{"compound": "wurtzite SnC", "space_group": "P63mc", "method": "r2SCAN meta-GGA", "remark": "doubtful: it includes the strain energy of another functional's geometry", "ΔEf [eV/atom]": 0.7}
{"compound": "CHf2Si", "space_group": "Pmn21", "system": "(100) face, 9.6 Å film", "method": "DFT (PBE)", "WF [eV]": 3.8}
{"compound": "Ge2HfSi2Ti", "space_group": "F222", "system": "(110) face, 8.6 Å film", "method": "DFT (PBEsol)", "computed bandgap [eV]": 0.0}
{"compound": "magnesium germanium nitride (MgGeN2)", "space_group": "R-3m", "system": "neutral Mg vacancy, 28-atom cell, from the pure elements", "method": "DFT (PBE)", "remark": "doubtful: it includes the strain energy of another functional's geometry", "ΔEf [eV]": 4.9}
{"compound": "ferroelectric LiNbO3", "space_group": "R3c", "system": "(11-20) surface, 10.1 Å film", "method": "DFT (PBEsol)", "E_vac − E_VBM [eV]": 7.2}
{"compound": "C4HfNb3", "space_group": "R-3m", "system": "Ti dopant on a Hf site, 1 in 4", "method": "r2SCAN meta-GGA", "length of lattice vector a [Å]": 3.180, "cell length c [Å]": 31.21, "avg. dopant–NN distance (6 neighbors) [Å]": 2.239, "volume change per atom [%]": -1.054}
{"compound": "GeO4Sn", "space_group": "Cmmm", "system": "(100) face, 9.8 Å film", "method": "vdW-DF-cx", "remark": "doubtful: it includes the strain energy of another functional's geometry", "surface formation energy [J/m²]": 1.4}
{"compound": "Sb4S3Te3", "space_group": "C2/m", "system": "sheet, 2 layers", "method": "r²SCAN+D3(BJ)", "E_vac − E_CBM [eV]": 4.6}
{"compound": "wolframite-type manganese molybdate", "method": "DFT (PBE)", "remark": "not the ground state", "total magnetic moment per atom [μB/atom]": 0.8}
{"compound": "GeNiPtSi", "space_group": "Pmn21", "system": "(100) face, 7.1 Å film", "method": "DFT (PBE)", "N(EF) [states/eV per atom]": 0.380}
{"compound": "BiSb3Se6", "system": "free-standing 2D crystal", "method": "DFT (PBEsol)", "mean nearest-neighbor separation [Å]": 2.805, "thickness d from the bottommost to the topmost atom [Å]": 6.900, "length of lattice vector a [Å]": 4.023, "unit-cell edge length b [Å]": 6.982, "average distance d_avg from Se to the 3 nearest atoms [Å]": 2.856}
{"compound": "GeNi2Si", "system": "(001)-cut slab, about 12 Å thick (on the ordered crystal's own axes), with Ti for the outermost Ge", "method": "WC", "electronic DOS in a window of about ±0.2 eV centered on the Fermi energy [states/eV per atom]": 0.659}
{"compound": "N4TaW3", "space_group": "C2", "system": "neutral W vacancy (site 1 of 3), 24-atom cell", "method": "LAK", "electronic DOS in a window of about ±0.4 eV centered on the Fermi energy [states/eV per atom]": 0.269}
{"compound": "GaInSSe", "space_group": "R3m", "method": "PBE+D4", "directionally averaged hole effective mass (harmonic mean) [m₀]": 0.275}
{"compound": "copper aluminum telluride (CuAlTe2)", "space_group": "P3m1", "method": "DFT (PBEsol)", "remark": "doubtful", "single-crystal elastic constant C44 [GPa]": 15.12, "νH": 0.373}
{"compound": "Pt3Pd2", "space_group": "R-3m", "system": "(10-11) surface, 9.5 Å film", "method": "DFT (PBE)", "remark": "doubtful: the average over energy may be far from the value at the Fermi level itself, and can even change the other way", "electronic DOS in a window of about ±0.2 eV centered on the Fermi energy [states/eV per atom]": 1.868}
{"compound": "Hg5SSe2Te2", "space_group": "R3m", "method": "Stillinger-Weber (force field)", "bulk modulus K [GPa]": 49}
{"compound": "AuGeLi2", "space_group": "F-43m", "system": "Ag dopant on an Au site, 1 in 8", "method": "r2SCAN meta-GGA", "length of lattice vector a [Å]": 6.178, "avg. dopant–NN distance (8 neighbors) [Å]": 2.683, "volume change per atom [%]": 0.345}
{"compound": "InGa4P3As2", "space_group": "R3m", "system": "(11-20) surface, 4.0 Å film", "method": "DFT (PBE)", "mean nearest-neighbor separation [Å]": 2.369, "height difference between the highest and lowest nuclei in the film [Å]": 3.011, "shortest interatomic contact [Å]": 2.312}
{"compound": "AlGa4InN6", "space_group": "P3m1", "system": "neutral Ga interstitial, 36-atom cell", "method": "DFT (PBE)", "net spin magnetization integrated over the cell [μB]": 0.995, "max. atomic spin moment ms [μB]": 0.176}
{"compound": "As7B5PSc3", "space_group": "Pm", "method": "r2SCAN meta-GGA", "remark": "doubtful: it includes the strain energy of another functional's geometry", "formation energy referenced to the Pm phases of Sc3B5As8 and Sc3B5P8 [meV per atom]": 4.033}
{"compound": "Si3C", "space_group": "R-3m", "system": "neutral Si vacancy (next to 4 Si), 32-atom cell", "method": "r2SCAN meta-GGA", "average nearest-neighbor outward relaxation at the defect site [Å]": -0.358, "maximum displacement of a host atom from its unrelaxed position [Å]": 0.403}
{"compound": "metallic rhodium (Rh)", "system": "(001) face, 9.6 Å film", "method": "DFT (PBE)", "mean nearest-neighbor separation [Å]": 2.659, "height difference between the highest and lowest nuclei in the film [Å]": 7.514, "shortest interatomic contact [Å]": 2.647}
{"compound": "titania (TiO2)", "space_group": "Imma", "system": "vanadium dopant on a Ti site, under +3% of biaxial strain in the (100) plane, 1 in 10", "method": "DFT (PBEsol)", "net spin magnetization integrated over the cell [μB]": 1, "max. atomic spin moment ms [μB]": 0.673}